Calculated properties

## a-SiO2 surface, F surface density 4.1 nm⁻², ligand transfer F* + HCOOH → HCOO* + HF, which hands HCOO to a top Si atom (originally bonded to 3 O and 1 F), 1.45 nm² cell
transition-state theory on rev-vdW-DF2//r2SCAN+rVV10 results
remark: r2SCAN+rVV10 missed its lab check on barriers; one patch of a glass that a learned potential made; the products lie above the transition state; the surface is metastable, as it has a lower form
log10 of the reaction rate per free site (s⁻¹) from the gas at 1 Torr and 150 °C: -5.7
log10 of the reaction rate per free site (s⁻¹) from the gas at 1 Torr and 250 °C: -4.5
log10 of the reaction rate per free site (s⁻¹) from the gas at 1 Torr and 350 °C: -3.6
log10 of the first-order rate constant in s⁻¹ for reaction of the adsorbed reactant at 150 °C: 0.3
log10 of the first-order rate constant in s⁻¹ for reaction of the adsorbed reactant at 250 °C: 2.3
log10 of the first-order rate constant in s⁻¹ for reaction of the adsorbed reactant at 350 °C: 3.8

## Cl-terminated Si(100)-(2×1) (one Cl per dimer atom), etch step Cl2(g) → Cl (on the site's neighbour Si) + Cl (on the site's own Si), with the surface's Si-Si parted (the first reaction of Cl2 near the Si-Si back bond of (*O)(*Si)(*SiCl)SiCl; O inserted in one of its back bonds), 1.18 nm² cell
transition-state theory on HSE06-D3(BJ)//r2SCAN+rVV10 with a ωB97M-V cluster correction results
remark: r2SCAN+rVV10 missed its lab check on barriers; another bond may react more easily
log10 of the reaction rate per free site in s⁻¹ from the gas phase at 1 Torr and 25 °C: -12.2
log10 of the reaction rate per free site in s⁻¹ from the gas phase at 1 Torr and 250 °C: -5.9
log10 of the reaction rate per free site in s⁻¹ from the gas phase at 1 Torr and 600 °C: -2.4
base-10 logarithm of the first-order rate constant in s⁻¹ for reaction of the adsorbed reactant at 25 °C: -5.2
base-10 logarithm of the first-order rate constant in s⁻¹ for reaction of the adsorbed reactant at 250 °C: 2.1

## Ge(110):H (1 H per top Ge), etch step (*Ge)(*GeH)2GeF + HCl(g) → (*GeH)2GeClF + *GeH (HCl breaking the Ge-Ge back bond), 1.36 nm² cell
transition-state theory on HSE06-D3(BJ)//r2SCAN+rVV10 with a ωB97M-V cluster correction results
remark: r2SCAN+rVV10 missed its lab check on barriers
log10 of the reaction rate per free site in s⁻¹ from the gas phase at 1 Torr and 25 °C: -26.5
log10 of the reaction rate per free site in s⁻¹ from the gas phase at 1 Torr and 250 °C: -13.7
log10 of the reaction rate per free site in s⁻¹ from the gas phase at 1 Torr and 600 °C: -6.7
base-10 logarithm of the first-order rate constant in s⁻¹ for reaction of the adsorbed reactant at 25 °C: -21.8
base-10 logarithm of the first-order rate constant in s⁻¹ for reaction of the adsorbed reactant at 250 °C: -7.1
base-10 logarithm of the first-order rate constant in s⁻¹ for reaction of the adsorbed reactant at 600 °C: 0.7